Formula, Space group, System, Functional, Remark, Result
wurtzite AlN, P63mc, "interstitial O, net spin 1 μB at charge +1 and 0 μB at charge 0", HSE06, the same atoms are lower as another defect, mass-weighted displacement ΔQ between the charge states (+1/0) 2.72 amu^½ Å; largest displacement of an atom between the charge states (+1/0) 0.40 Å
an O vacancy near the interface of HfO2/SiO2 on Si(110), -, "0.2 Å into the amorphous SiO2 from interface 1, the upper (110) face of Si against SiO2, at a site bonded to 2 Si", HSE06, one site in one model; one charge is only metastable; this method missed its lab check; includes rebonding, mass-weighted displacement ΔQ between the charge states (0/-1) 19.6 amu^½ Å
diamond cubic Si, Fd-3m, "C on Si's site next to Pt on Si's site, net spin 0 μB at charge 0 and 1 μB at charge -1", HISS, -, mass-weighted displacement ΔQ between the charge states (0/-1) 1.42 amu^½ Å; largest displacement of an atom between the charge states (0/-1) 0.08 Å
cubic In₂O₃, -, "Te incorporated on the O sublattice, net spin 1 μB at charge +3 and 0 μB at charge +2, in a metastable form at charge +2", HSE06, it has rearranged away from the named sites; one charge is never the lowest (negative U), mass-weighted displacement ΔQ between the charge states (+3/+2) 4.98 amu^½ Å; largest displacement of an atom between the charge states (+3/+2) 0.39 Å
rutile SnO₂, No. 136, "vanadium incorporated on the Sn sublattice, net spin 1 μB at charge 0 and 2 μB at charge -1", DD-r²SCAN, -, mass-weighted displacement ΔQ between the charge states (0/-1) 1.08 amu^½ Å; largest displacement of an atom between the charge states (0/-1) 0.09 Å
zinc-blende GaP, F-43m, "Zr on Ga's site, net spin 0 μB at charge +1 and 1 μB at charge 0", DD-r²SCAN, -, mass-weighted displacement ΔQ between the charge states (+1/0) 1.11 amu^½ Å; largest displacement of an atom between the charge states (+1/0) 0.04 Å
interstitial O near the interface of amorphous HfO2 on amorphous InGa3Zn2O8, -, "0.4 Å into the amorphous InGa3Zn2O8 from interface 2, bonded to 1 Ga + 1 Hf + 1 O at charge 0, bonded to 1 Ga + 2 Hf + 1 Zn at charge -2", HSE06, one site in one model; the glass itself may hold the carrier; this method missed its lab check; includes rebonding, mass-weighted displacement ΔQ between the charge states (0/-2) 11.3 amu^½ Å
bixbyite Y₂O₃, -, "Sn incorporated on the Y sublattice, on the Y site with 6 O neighbours at a mean 2.28 Å, net spin 0 μB at charge -1 and 1 μB at charge -2", HISS, one charge is never the lowest (negative U), mass-weighted displacement ΔQ between the charge states (-1/-2) 5.62 amu^½ Å; largest displacement of an atom between the charge states (-1/-2) 0.40 Å
GaN, -, "Li incorporated on the Ga sublattice adjacent to S incorporated on the N sublattice, net spin 1 μB at charge 0 and 0 μB at charge -1", HISS, -, mass-weighted displacement ΔQ between the charge states (0/-1) 1.91 amu^½ Å; largest displacement of an atom between the charge states (0/-1) 0.18 Å
monoclinic Ga₂O₃, -, "vanadium incorporated on the Ga sublattice, on the Ga site with 6 O neighbours at a mean 2.00 Å, net spin 1 μB at charge +1 and 2 μB at charge 0", r2SCAN, -, mass-weighted displacement ΔQ between the charge states (+1/0) 1.34 amu^½ Å; largest displacement of an atom between the charge states (+1/0) 0.10 Å
alpha-quartz SiO₂, -, "Al incorporated on the Si sublattice adjacent to Ge incorporated on the Si sublattice, net spin 1 μB at charge 0 and 0 μB at charge -1", r2SCAN, -, mass-weighted displacement ΔQ between the charge states (0/-1) 1.32 amu^½ Å; largest displacement of an atom between the charge states (0/-1) 0.07 Å
Ge, -, "S–vacancy pair, net spin 1 μB at charge -1 and 0 μB at charge -2", HISS, -, mass-weighted displacement ΔQ between the charge states (-1/-2) 2.74 amu^½ Å; largest displacement of an atom between the charge states (-1/-2) 0.18 Å
Sc_Hf defect near the interface between amorphous HfO₂ and the amorphous SiO₂ beneath it, -, "0.0 Å into the amorphous HfO2 from interface 2, at a site bonded to 7 O", HSE06, one site in one model; the glass itself may hold the carrier; involves a charge at which the stack's own anions bond to each other; this method missed its lab check; includes rebonding, mass-weighted displacement ΔQ between the charge states (+1/-1) 10.3 amu^½ Å
α-Al2O3, R-3c, "Pt on Al's site, net spin 1 μB at charge -2 and 0 μB at charge -3", HISS, one charge is never the lowest (negative U), mass-weighted displacement ΔQ between the charge states (-2/-3) 5.22 amu^½ Å; largest displacement of an atom between the charge states (-2/-3) 0.34 Å
A-type La₂O₃, -, "C incorporated on the La sublattice, net spin 1 μB at charge -2 and 2 μB at charge -3, in a metastable form at charge -2", r2SCAN, one charge is never the lowest (negative U); the same atoms are lower as another defect, mass-weighted displacement ΔQ between the charge states (-2/-3) 4.66 amu^½ Å; largest displacement of an atom between the charge states (-2/-3) 0.57 Å
alpha-quartz GeO₂, -, "Hf incorporated on the Ge sublattice, net spin 1 μB at charge +1 and 0 μB at charge 0", HSE06, -, mass-weighted displacement ΔQ between the charge states (+1/0) 2.94 amu^½ Å; largest displacement of an atom between the charge states (+1/0) 0.19 Å